Co2FeAl in Cmcm by LDA (remark: doubtful: it includes the strain energy of another functional's geometry) -> total energy with respect to the Cmmm configuration with 50% unlike-atom pairs -14.30 meV per atom